Calculated properties

crystal	space group	method	oxygen K-edge XANES linear dichroic signal [Mb]	BSE depth of the lowest-energy O K-edge XAS peak below the CBM [eV]
HfW2O8	C2/c	BSE on r²SCAN	2.01	1.4
BaGa2Sb2O7	C2	BSE on r²SCAN	2.46	1.4
Na2H4Te2O7	P-1	BSE on r²SCAN	6.20	2.5
Ba2InO3Cl	P4/nmm	BSE on r²SCAN	2.00	-0.2
Rb2Li2GeO4	P-1	BSE on r²SCAN	3.59	1.9
Na₃Y₃B₄O₁₂	P6₃mc	BSE on r²SCAN	1.37	0.4
ZnYPO	R-3m	BSE on r²SCAN	1.57	0.4
rhombohedral YOF	R-3m	BSE on r²SCAN	1.45	1.5